Calculated properties

Compound	Case	Theory	Remark	Initial-state In 1s core-level shift (CLS) from the mean In binding energy in the defect-free film [eV]	In 1s binding energy shift without final-state effects, relative to the same atom in the absence of the defect [eV]
InGaZnO₄ (amorphous, quench rate = 270 K/ps)	In atom (bonded to 6 O; 2.52 Å from the defect) at interstitial H (charge -1; as a hydroxyl; nearest metals Ga at 2.4 Å, In at 2.5 Å, Zn at 2.5 Å, In at 2.8 Å and In at 2.8 Å)	r²SCAN	not checked against measurements; a learned potential made the glass; metals trap two of the electrons, and in HSE06 such forms are almost never as stable as charge +1; includes a lasting rearrangement of the glass; without the cell's charged background, about 0.2 eV higher per unit of positive charge; with the core hole its sign may differ	0.42	0.08